Sr2ZrSnO6 (strontium zirconium tin oxide) in Fm-3m, cubic
functional: GW (G0W0@PBE)
calculated band gap: 5.74 eV

Hf2VSe6 in P-3m1
functional: LDA (VWN)
remark: doubtful
calculated band gap: 0.00 eV

Ta2O5 (tantalum oxide) in I4/mmm, tetragonal
functional: HSE06@PBE
calculated band gap: 3.48 eV
lab value: Ta2O5 (phase not stated): band gap 4.2 eV (300 K)

Al2AsSb in Pmn2_1, orthorhombic, -3% uniaxial strain parallel to [010]
functional: GW (G0W0@PBE)
calculated band gap: 1.33 eV

Mo2Ti3N5 (molybdenum titanium nitride) in Immm, orthorhombic
functional: PBEsol
calculated band gap: 0.00 eV

InAlO3 (indium aluminum oxide) in Cm, monoclinic
functional: rSCAN
calculated band gap: 2.37 eV

YScInN3 (yttrium scandium indium nitride) in P3m1, trigonal
functional: r²SCANh
calculated band gap: 2.24 eV

In2AlPSb2 in Imm2, orthorhombic
functional: r²SCAN+rVV10
calculated band gap: 0.47 eV